initially bare Al(110), then modified (added F: 6.7 per nm²), recoil ejection of AlF from the surface, kick along the outward normal to the group AlF as a whole with ligands that it shared with its neighbours, which has 7 Al-Al and 1 F-Al bonds to the surface and whose Al lies 3.85 Å below the highest atom, 0.90 nm² cell at 0 K, one trajectory after a recoil of 4.446 eV | r²SCAN molecular dynamics | restoring force on AlF at 13.79 fs: 2.49 eV/Å | restoring force on AlF at 26.03 fs: 3.08 eV/Å | restoring force on AlF at 47 fs: 1.93 eV/Å | restoring force on AlF at 79.69 fs: 0.83 eV/Å | restoring force on AlF at 128.72 fs: -0.25 eV/Å | restoring force on AlF at 171.22 fs: 0.29 eV/Å